{"compound": "U2PtC2(110) surface", "space_group": "I4/mmm", "system": "7.4 Å film", "method": "DFT-PBEsol", "nearest-neighbor distance averaged over all atoms [angstrom]": 2.154, "slab thickness between the outermost nuclei [angstrom]": 4.923, "shortest interatomic distance [angstrom]": 2.078}
{"compound": "B-Ta2O5", "system": "V_{O}^{×} (site 3 of 3), 28-atom cell, Ta-rich", "method": "PET-OMat-S (machine-learned potential)", "formation energy E_f [eV]": 2.22}
{"compound": "BeCdSi2P4", "space_group": "I-4", "method": "DFT-PBEsol", "θ_D from the mean sound velocity [K]": 491.9}
{"compound": "Y4AsTe3", "space_group": "Cmmm", "system": "Ni_{As}, 1 in 4", "method": "DFT-PBEsol", "average DOS within approximately ±0.4 eV of the Fermi level [states/eV per atom]": 0.463}
{"compound": "Ni8AgCu3Sn4", "space_group": "P4/mmm", "system": "Sb substituting for Sn (next to 4 Ag, 2 Cu and 8 Ni), 1 in 8", "method": "DFT-PBEsol", "substitution energy E_sub [eV]": 0.24}
{"compound": "SrPdIn4", "space_group": "Cmcm", "method": "DFT-HSE06", "calculated band gap E_g [eV]": 0.00}
{"compound": "Mg2AgGaSe4", "space_group": "I-42m", "method": "DFT-PBEsol", "calculated band gap E_g [eV]": 1.33}
{"compound": "CoGe2", "space_group": "I4/mcm", "method": "DFT-r2SCAN", "cell volume per atom [A^3/atom]": 13.7}
{"compound": "AuCu3-type YbSn3(111) surface", "system": "8.0 Å film", "method": "DFT-r2SCAN", "surface energy per unit area [J m-2]": 0.56}
{"compound": "W7Cr6", "space_group": "R-3m", "system": "(10-11) surface, 8.2 Å film", "method": "HISS", "calculated band gap E_g [eV]": 0.00}
{"compound": "NaCaClBr2", "space_group": "Cmcm", "system": "Se_{Br}, 1 in 12", "method": "DFT-HSE06", "calculated largest spacing between adjacent energy levels near the Fermi level [eV]": 2.620, "calculated gap between the highest occupied and lowest unoccupied levels [eV]": 2.283, "total magnetic moment per cell [μ_B]": 1, "highest spin magnetic moment among all atomic sites [μ_B]": 0.711}
{"compound": "AgF2H(11-20) surface", "space_group": "R-3m", "system": "5.5 Å film", "method": "revTPSS", "E_vac − E_CBM [eV]": 3.55}
{"compound": "CsLiHgF6(11-20) surface", "space_group": "P312", "system": "10.9 Å film", "method": "DFT (LDA)", "remark": "doubtful: the cells may differ in a second way, such as a distortion that only some of them made, so their differences needn't come from the stated change", "calculated direct band gap [eV]": 0.241}
{"compound": "Na3H2I", "system": "film, in (100) orientation,, about 9 Å thick (on the ordered crystal's own axes), with Ag for the outermost Na", "method": "DFT-HSE06", "ionisation energy [eV]": 5.93}
{"compound": "LuAlSi", "space_group": "Cmcm", "system": "V_{Si}^{×}, 36-atom cell, from the pure elements", "method": "r²SCAN+SOC", "remark": "doubtful: it includes the strain energy of another functional's geometry", "formation energy E_f [eV]": 1.61}
{"compound": "CaLa2Te3(10-10) surface", "space_group": "P-3m1", "system": "3.9 Å film", "method": "DFT-r2SCAN", "WF [eV]": 3.72}